First-principles data

| Compound | Space group | Method | Result |
|---|---|---|---|
| Li₂O₈P₂V | P2₁/c | r2SCAN+U shifted to the HSE06 gap | refractive index at 589 nm (at 27° from c) 1.67; refractive index at 589 nm (along b) 1.74; refractive index at 589 nm (at 34° from a) 1.74 |
| EuF₃Fr | Pm3̄m | DFT (r2SCAN) | energy of formation -3.56 eV/atom |
| F₁₂Li₄NaZn₃ | Im3̄ | DFT (r2SCAN) | magnetisation 0.058 T; spin polarisation at Fermi level -100 % |
| Lu₃O₇Ta | C222₁ | DFT (r2SCAN) | elastic constant (C11) 207 GPa; elastic constant (C12) 83.8 GPa; elastic constant (C13) 118 GPa; elastic constant (C22) 319 GPa; elastic constant (C23) 113 GPa; elastic constant (C33) 329 GPa |